Calculated properties

(101) surface of α-cristobalite SiO₂ with 4.9 Q³ silanols/nm², band of the Hf-O stretch of O bonded to Hf and Si (mixed with the symmetric Si-Cl stretch of Cl bonded to Si; skeletal bend at Si bonded to three Cl and O; one mode per cell) at the reacting site after the step Hf-O-H* + SiCl4 → Hf-O-SiCl3* + HCl (earlier: HfCl4 binds at O-H and loses Cl as HCl, then H2O replaces the grafted group's Cl with OH, releasing HCl (three times)), simulation cell of 1.6 nm²
functional: r2SCAN+rVV10
remark: not checked against measurements; the product may have lower forms
infrared intensity (per cell, field normal to the surface): 0.5 km/mol

t-phase HfO₂ (space group P42/nmc) with 3.12 cation% La and 3.12 cation% V, zero external stress, random alloy modelled by one Hf₃₀LaVO₆₄ SQS
functional: r2SCAN+rVV10
remark: the tetragonal cell is distorted, and is tetragonal only on average
mean Bader charge of La: 2.15 e
mean Bader charge of Hf: 2.73 e
mean Bader charge of V: 2.31 e
mean Bader charge of O: -1.35 e